DFT results

| Formula | System | Theory | Remark | Harmonic vibrational wavenumber ν̃ [cm-1] |
|---|---|---|---|---|
| Ge(001)-2×1 without spectator adsorbates | loss peak (mostly the Ge-H stretch of GeH bonded to three Ge) in the infrared difference spectrum (after less before, reacting groups only, field normal to the surface, 20 cm-1 line width) of the step I* + H* → HI(g) (at facing atoms of two dimer rows (Ge-I and Ge-H)), 2.6 nm² cell | r2SCAN+rVV10 | the product may have lower forms | 2084 |